1. Y-Ni-Ga compound Y₂Ni₂Ga in Immm: DFT (PBEsol) density of states within about 0.2 eV of the Fermi energy 0.713 states/eV per atom
2. Mg-Ir-Rh compound Mg₆Ir₂Rh, thin film exposing the (0001) face, thickness: approx. 8 Å, indexing: ordered cell, substitution: In for outermost Mg: BLYP density of states within about 0.2 eV of the Fermi energy 0.295 states/eV per atom
3. CrCo3 in Pm-3m, (111) surface, 4.0 Å film: DFT (PBEsol) (remark: doubtful) density of states within about 0.2 eV of the Fermi energy 1.139 states/eV per atom, spin polarization around the Fermi energy -62.26 %, max. atomic spin moment ms 1.544 μB
4. MgLaNi2Si2 in P-3m1: MS-B86bl density of states within about 0.2 eV of the Fermi energy 0.606 states/eV per atom
5. Ti-Ni-Zn compound TiNi₃Zn₂ in P-3m1, (10-10) surface, t_film = 3.5 Å: HISS density of states within about 0.2 eV of the Fermi energy 0.272 states/eV per atom
6. Ti-Ta-Nb compound TiTa₂Nb₂ in C2/m, (110) surface, t_film = 13.0 Å: HISS density of states within about 0.2 eV of the Fermi energy 0.922 states/eV per atom
7. Ti-Ru-Rh-Zn compound TiRuRhZn, thin film exposing the (110) face, ~9 Å thick, outermost Rh replaced by Ir: HSE06 hybrid DFT density of states within about 0.2 eV of the Fermi energy 0.443 states/eV per atom
8. chromium nitride (Cr₈N) in P4₂/mnm, (100) surface, t_film = 12.4 Å: HSE12 density of states within about 0.2 eV of the Fermi energy 0.443 states/eV per atom
9. L21 AlMnRh₂ (110), t_film = 6.3 Å: optB86b-vdW density of states within about 0.2 eV of the Fermi energy 0.803 states/eV per atom, max. atomic spin moment ms 3.800 μB
10. Fe-Co-Pt compound FeCoPt in I4mm: DFT (PBEsol) density of states within about 0.2 eV of the Fermi energy 1.125 states/eV per atom, avg. Fermi velocity vF 2.969 10⁵ m/s, spin polarization around the Fermi energy -55.67 %, max. atomic spin moment ms 2.767 μB
11. Ba-Ir-In compound BaIr₄In₆, thin film exposing the (001) face, thickness: approx. 10 Å, indexing: ordered cell, substitution: Al for outermost In: r2SCAN meta-GGA density of states within about 0.2 eV of the Fermi energy 0.625 states/eV per atom
12. gadolinium monophosphide (GdP) in Fm-3m, (001) surface, t_film = 11.3 Å: PBEsol+SOC density of states within about 0.2 eV of the Fermi energy 0.085 states/eV per atom, max. atomic spin moment ms 6.760 μB, maximum absolute local orbital moment 0.027 μB
13. barium manganese nitride (BaMnN₃) in Cmcm, (100) surface, t_film = 8.3 Å: HSE06 hybrid DFT density of states within about 0.2 eV of the Fermi energy 0.282 states/eV per atom
14. Ta-Co compound TaCo in Cmcm, (010) surface, t_film = 8.3 Å: HISS density of states within about 0.2 eV of the Fermi energy 0.396 states/eV per atom
15. LiSrZnF6 in P312, (11-20) surface, 5.1 Å film: HSE12s density of states within about 0.2 eV of the Fermi energy 0.669 states/eV per atom
16. ClCuI (100) in P-1, t_film = 16.2 Å: r2SCAN+D4+SOC density of states within about 0.2 eV of the Fermi energy 0.855 states/eV per atom
17. PtAg in R-3m, (0001) surface, 9.4 Å film: r2SCAN+SOC density of states within about 0.2 eV of the Fermi energy 0.664 states/eV per atom
18. niobium telluride (NbTe₃) in Cmcm: r2SCAN meta-GGA density of states within about 0.2 eV of the Fermi energy 0.410 states/eV per atom
19. hexagonal Laves phase LuRe₂ (10-10), t_film = 4.6 Å: r2SCAN meta-GGA density of states within about 0.2 eV of the Fermi energy 0.874 states/eV per atom
20. ThCr2Si2-type SrCo2Si2 in I4/mmm: BLYP density of states within about 0.2 eV of the Fermi energy 0.440 states/eV per atom
21. calcium scandium selenide (CaScSe₂) in P4/mmm, (110) surface, t_film = 5.6 Å: HSE06 hybrid DFT density of states within about 0.2 eV of the Fermi energy 0.373 states/eV per atom
22. LaIrSn3, (100) film, about 10 Å thick (on the ordered crystal's own axes), with Cd for the outermost Sn: DFT (PBEsol) density of states within about 0.2 eV of the Fermi energy 0.488 states/eV per atom
23. Mg-La-Cu compound MgLaCu₂, thin film exposing the (10-10) face, ~8 Å thick: DFT-LDA density of states within about 0.2 eV of the Fermi energy 0.701 states/eV per atom
24. Nb-V-Ir compound Nb₄VIr₅ in P4/mmm: HSE06 hybrid DFT density of states within about 0.2 eV of the Fermi energy 0.703 states/eV per atom
25. calcium ruthenium phosphide (CaRuP) in P4/nmm, (101) surface, t_film = 10.4 Å: AM05 density of states within about 0.2 eV of the Fermi energy 0.699 states/eV per atom
26. B₂CaCo₂N in I4/mmm: DFT (PBEsol) density of states within about 0.2 eV of the Fermi energy 0.658 states/eV per atom, spin polarization around the Fermi energy -30.28 %, polycrystalline shear modulus in the Voigt-Reuss-Hill approximation 87.71 GPa, VRH-averaged elastic modulus E 229.2 GPa, C11 263.8 GPa, C12 176.8 GPa
27. Sb₅Se₈ (001) in F-43m, t_film = 5.8 Å: TM density of states within about 0.2 eV of the Fermi energy 0.342 states/eV per atom
28. La-Rh-Co-Ga compound LaRh₂CoGa₄ in R-3m: WC density of states within about 0.2 eV of the Fermi energy 0.424 states/eV per atom
29. Ir-Co-Ni compound IrCo₃Ni in R3m, (11-20) surface, t_film = 5.1 Å: DFT (PBEsol) density of states within about 0.2 eV of the Fermi energy 1.360 states/eV per atom, spin polarization around the Fermi energy -40.96 %, max. atomic spin moment ms 1.924 μB
30. Ta4NbMo5 in P4/mmm: r2SCAN+SOC density of states within about 0.2 eV of the Fermi energy 0.658 states/eV per atom
31. Cr-Pd compound CrPd₄ in I4/m: HISS (remark: not the ground state) density of states within about 0.2 eV of the Fermi energy 0.461 states/eV per atom, spin polarization around the Fermi energy 17.79 %, max. atomic spin moment ms 3.651 μB
32. β-Nb2C in P-31m, (10-10) surface, 10.9 Å film: r2SCAN+SOC density of states within about 0.2 eV of the Fermi energy 0.531 states/eV per atom